| formula | symmetry | system | theory | remark | result |
|---|---|---|---|---|---|
| ZrRuNiIn | F-43m | Hf substituting for Zr, 1 in 8 | DFT (r2SCAN) | - | density of states within about 0.4 eV of the Fermi level 0.641 states/eV per atom |
| TaW3Se5Te3 | Pm | V_{Te}[0] defect (next to 3 W), 24-atom cell | DFT (r2SCAN) | - | density of states within about 0.4 eV of the Fermi level 0.320 states/eV per atom |
| MnNi6Sb | P-6m2 | Mg substituting for Mn, 16.7% Mg | N12 | not the ground state | density of states within about 0.4 eV of the Fermi level 1.093 states/eV per atom; spin polarisation near the Fermi level 4.84 %; net spin moment of the cell 22 μB; largest spin moment on one atom 3.317 μB |
| Cd3Y3PtCu2 | P-62m | - | DFT (r2SCAN) | - | density of states within about 0.4 eV of the Fermi level 0.756 states/eV per atom |
| Mg7In | C2/m | neutral In-on-Mg antisite (next to 12 Mg), 32-atom cell | HISS | - | density of states within about 0.4 eV of the Fermi level 0.350 states/eV per atom |
| FeCo2Pt | P4mm | C_{i}[0] defect, 32-atom cell | DFT-PBEsol | - | density of states within about 0.4 eV of the Fermi level 0.993 states/eV per atom; spin polarisation near the Fermi level -47.04 %; net spin moment of the cell 48.23 μB; largest spin moment on one atom 2.687 μB |
| Co21Ga2B6 | Fm-3m | C_{B} defect, 1 in 6 | hybrid DFT (HSE06) | doubtful: the cells may be in different spin or electronic states, so their differences needn't come from the stated change | density of states within about 0.4 eV of the Fermi level 0.290 states/eV per atom; spin polarisation near the Fermi level -14.20 %; net spin moment of the cell 31.07 μB; largest spin moment on one atom 2.150 μB |
| La2YGaN | P4/mmm | Y_{i}[0] defect, 30-atom cell | DFT (LDA) | - | density of states within about 0.4 eV of the Fermi level 0.518 states/eV per atom |
| Ca2TiPt3Si4 | P-4m2 | - | BEEF-vdW | - | density of states within about 0.4 eV of the Fermi level 0.487 states/eV per atom |
| α-Ta2C | - | Ir_{Ta} defect, 16.7% Ir | r2SCAN+SOC | - | density of states within about 0.4 eV of the Fermi level 0.438 states/eV per atom |
| L12 Fe3Pt | Pm-3m | Hf substituting for Fe, 1 in 24 | DFT (r2SCAN) | doubtful: the cells may differ in a second way, such as a distortion that only some of them made, so their differences needn't come from the stated change | density of states within about 0.4 eV of the Fermi level 0.709 states/eV per atom; spin polarisation near the Fermi level -68.96 %; net spin moment of the cell 69.83 μB; largest spin moment on one atom 3.284 μB |
| PdNiAuIn2 | P3m1 | neutral Pd-on-In antisite (next to 3 Au and 6 Pd), 30-atom cell | BEEF-vdW | - | density of states within about 0.4 eV of the Fermi level 0.484 states/eV per atom |
| Zr2MoB6 | P6/mmm | neutral B interstitial, 27-atom cell | DFT (r2SCAN) | - | density of states within about 0.4 eV of the Fermi level 0.319 states/eV per atom |
| TaMoN | P4/nmm | vanadium dopant on a tantalum site, 1 in 8 | v2-sregTM | - | density of states within about 0.4 eV of the Fermi level 0.310 states/eV per atom |
| Hf2Ti3Si4 | P2_1/c | Zr_{Hf} defect, 1 in 8 | HSE12s | - | density of states within about 0.4 eV of the Fermi level 0.460 states/eV per atom |
| C15 YbCo2 | - | - | DFT-PBEsol | doubtful | density of states within about 0.4 eV of the Fermi level 1.280 states/eV per atom; spin polarisation near the Fermi level -49.36 % |
| BaNbP2O8 | P-3m1 | - | OFR2 | - | density of states within about 0.4 eV of the Fermi level 0.384 states/eV per atom |
| SrPtZn | Pnma | Ga substituting for Pt, 1 in 8 | DFT-PBEsol | - | density of states within about 0.4 eV of the Fermi level 0.444 states/eV per atom |
| YSn2 | Fddd | - | DFT-PBEsol | - | density of states within about 0.4 eV of the Fermi level 0.484 states/eV per atom |
| Ge5Si4C | Cm | - | HISS | - | density of states within about 0.4 eV of the Fermi level 0.028 states/eV per atom |
| Co7Cu | R-3m | Ga substituting for Co (site 4 of 4), 14.3% Ga | r2SCAN+rVV10 | - | density of states within about 0.4 eV of the Fermi level 0.655 states/eV per atom; spin polarisation near the Fermi level -59.18 %; net spin moment of the cell 11.04 μB; largest spin moment on one atom 1.986 μB |
| La2IrRhAu | Pm | - | BLYP | - | density of states within about 0.4 eV of the Fermi level 0.628 states/eV per atom |
| Ni2AuSn4 | R-3m | - | DFT (LDA) | - | density of states within about 0.4 eV of the Fermi level 0.390 states/eV per atom |
| Co2PdNi5 | R3m | - | optB86b-vdW | - | density of states within about 0.4 eV of the Fermi level 1.375 states/eV per atom; spin polarisation near the Fermi level -62.96 %; largest spin moment on one atom 1.712 μB |